Simulation summary

[PBEsol+SOC] Ta5WCo4 (P4/mmm) (remark: doubtful): DOS near EF (about ±0.2 eV) = 1.097 states/eV per atom
[PBEsol+DMFT] BaPdO3 (P6_3/mmc, #194): largest persistent d-electron local moment in the paramagnet = 0.011 μ_B, largest equal-time local magnetic moment of any d shell = 1.105 μ_B